DFT results

Crystal & Space group & Case & Method & Result \\
\hline
(110) tetragonal HfTaB2 surface & P4/mmm & film 7.0 angstroms in thickness & PBEsol & surface energy σ 2.51 J/m² \\
HfSnSe4 & - & isolated sheet & PBEsol & density of states within about 0.4 eV of the Fermi energy 0.216 states/eV per atom \\